First-principles data

[r²SCAN shifted to the HSE06 gap] NaAl(CN2)2 [Pbcn]: n (E ∥ a, λ = 589 nm) = 2.33, refractive index for 589 nm light polarised parallel to the b-axis = 1.70, index of refraction for c-polarized light (589 nm) = 1.66
[r2SCAN] CrAl2 [Cmcm]: minimum Al–Al interatomic distance = 2.60 Å, nearest-neighbour bond length d(Cr–Al) = 2.61 Å
[r2SCAN] PaNpPu2S4 [P2/m]: abs(m_spin) on Pa (SOC) = 0.37 μ_B, abs(m_spin) on Np (SOC) = 3.49 μ_B, abs(m_spin) on Pu (SOC) = 4.66 μ_B, net μ_spin (SOC) = 3.59 μB per formula unit
[r2SCAN] TaCrGaC [P63mc]: unscreened plasma energy of the conduction electrons = 2.67 eV, smallest principal value of unscreened ħω_p = 1.06 eV, energy of the lowest plasmon mode = 20.23 eV, solar-weighted absorptance of an optically thick sample = 46 %, visible light transmittance of a 10 nm film = 21 %, width of the energy range where the principal components of Re ε differ in sign = 0.00 eV
[r²SCAN+rVV10] RbLi2Br3 [Immm]: average net Bader charge per Rb atom = 0.85 e, average net Bader charge per Li atom = 0.90 e, average net Bader charge per Br atom = -0.89 e
[r²SCAN+rVV10] Hg2OCl [C2/c]: principal EFG component Vzz at the O site = -12.0 ×10²¹ V/m², EFG asymmetry parameter η at the O site = 0.39, abs(CQ) for O = 7.45 MHz, highest-frequency O NQR line = 2.17 MHz, principal EFG component Vzz at the Cl site = 12.4 ×10²¹ V/m², EFG asymmetry parameter η at the Cl site = 0.39
[HSE06] FrFe(SeO4)2 [R-3]: maximum magnitude of the atomic-sphere moment μ(Fe) = 4.10 μ_B
[r2SCAN] SrNb4O8 [Cm]: elastic constant C11 = 289 GPa, elastic constant C12 = 111 GPa, elastic constant C13 = 115 GPa, elastic constant C22 = 309 GPa, elastic constant C23 = 106 GPa, elastic constant C33 = 276 GPa
[r2SCAN] Co2Rh4Ir3 [C2/m]: total magnetic moment per atom = 0.00 μB per atom
[r2SCAN] ScMgNi [I4mm]: reflectivity at 450 nm = 51 %, reflectivity at 550 nm = 41 %, reflectivity at 633 nm = 50 %, reflectivity at 650 nm = 51 %
[HSE06] Cd4Al6O12Se [I-43m]: calculated band gap Eg = 4.08 eV
[r2SCAN] Ca2Au2Sn [P4/mbm]: minimum Au–Au interatomic distance = 2.80 Å, nearest-neighbour bond length d(Ca–Au) = 2.96 Å, nearest-neighbour bond length d(Au–Sn) = 3.10 Å
[r2SCAN] Ti5MoGa2 [P-4m2]: abs(CQ) for Ga = 3.98 MHz, highest-frequency Ga NQR line = 2.05 MHz
[r2SCAN] YTi2CoIr [I4mm]: cell volume per atom = 17.9 Å³/atom
[r²SCAN+rVV10 shifted to the HSE06 gap] La(OH)Br2 [P21/m]: RI at 589 nm (23° from the c axis) = 1.97, refractive index at 589 nm for light polarized at 47° to a = 1.99, refractive index for 589 nm light polarised parallel to the b-axis = 2.00
[r2SCAN] Mn2TiSn [P4/mmm]: total magnetic moment per atom = 1.26 μB per atom